crystal; symmetry; theory; average volume per atom [Å³/atom]
trigonal Bi₂Cl₆Cs₃I₃; #164; r2SCAN+rVV10; 39.8